RuCs2F2IBr3 [Fmm2, orthorhombic] by HSE06 => mean nearest-neighbour distance of I 2.698 Å
Nb10Mo [C2/m], (001) surface, 18.5 Å film by r²SCAN+SOC (remark: doubtful: it includes the strain energy of another functional's geometry) => E_surf 2.5 J m⁻²
SrPt2Si [P6222] by r²SCAN => calculated band gap E_g 0.0 eV
HgCd3MgTe5 [Cm, monoclinic] by WC => electron band mass 0.05 m_e